DFT results

| Crystal | Space group | Method | Result |
|---|---|---|---|
| orthorhombic SrLaCuSi3 (strontium lanthanum copper silicide) | Fmmm | r²SCAN | real part of the dielectric constant at a wavelength of 633 nm 8.4; imaginary part of the relative permittivity at 633 nm 16 |
| monoclinic CsCuCrCl6 (cesium copper chromium chloride) | C2 | r2SCAN+U+rVV10 | formation energy from the elements -1.37 eV/atom |
| trigonal As2 K2 O8 Sn1 | P-3 | r²SCAN | E above hull 0.0 meV/atom; energy of cohesion 4.31 eV/atom; density ρ 3.69 g/cm^3; SOC-corrected formation energy -1.739 eV/atom |
| monoclinic ordered Ba2Sn0.5Ge0.5 | C2/c | HSE | calculated band-gap energy 0.00 eV |
| orthorhombic Y-Mg-In compound Y2MgIn3 | Fmmm | r²SCAN | yttrium 4d density of states at the Fermi energy per eV per yttrium atom 0.93; indium 5s density of states at the Fermi energy per eV per indium atom 0.021; indium 5p density of states at the Fermi energy per eV per indium atom 0.26 |
| Nb3Fe8Al | R3m | r²SCAN | principal component of the electric field gradient at the aluminum site -0.08 ×10²¹ V/m²; Al-site field-gradient asymmetry parameter 0.00; magnitude of C_Q(Al) 0.300 MHz; frequency of the uppermost Al NQR line 0.090 MHz |
| tetragonal Ca2 N1 Sb1 Zn1 | P4/mmm | HSE | calculated band-gap energy 0.00 eV |
| monoclinic Y-Zn-Al compound Y2Zn3Al | Cm | r²SCAN | number of 4d electrons per yttrium atom in filled states 2.5; centre of gravity of the occupied Y 4d states with respect to the Fermi energy -1.94 eV; number of 3d electrons per zinc atom in filled states 9.9; centre of gravity of the occupied Zn 3d states with respect to the Fermi energy -7.30 eV; number of 3p electrons per aluminum atom in filled states 3.0; centre of gravity of the occupied Al 3p states with respect to the Fermi energy -2.29 eV |
| monoclinic As2 Ba6 N1 Pd1 | P21/c | r2SCAN+rVV10 | Bader volume averaged over Ba sites 31.5 Å3; Bader volume averaged over Pd sites 40.5 Å3; Bader volume averaged over As sites 47.0 Å3; Bader volume averaged over N sites 20.7 Å3 |
| triclinic C14H24LiP | P-1 | r2SCAN+rVV10 | number of 2p electrons per carbon atom in filled states 3.3; DOS-weighted average of E − E_VBM over occupied C 2p states -4.92 eV; number of 3p electrons per phosphorus atom in filled states 2.6; DOS-weighted average of E − E_VBM over occupied P 3p states -5.91 eV; number of 1s electrons per hydrogen atom in filled states 0.6; DOS-weighted average of E − E_VBM over occupied H 1s states -5.24 eV |
| BaWO4 | I41/amd | r2SCAN shifted to the HSE06 gap | photon energy at which the direct absorption coefficient reaches 1 μm⁻¹ 6.24 eV; calculated optical absorption onset relative to E_g 0.14 eV; photon energy at which the direct absorption coefficient reaches 10 μm⁻¹ 6.64 eV; 589 nm absorption coefficient due to k-conserving transitions 0.00 per μm; ideal solar cell efficiency η (thickness L = 0.5 μm, direct absorption) 0.0 % |
| orthorhombic Mg-Rh-Sn compound Mg5Rh6Sn | Cmmm | r²SCAN | Bader partial charge averaged over Mg sites 1.59 e; Bader partial charge averaged over Rh sites -1.42 e; Bader partial charge averaged over Sn sites 0.56 e |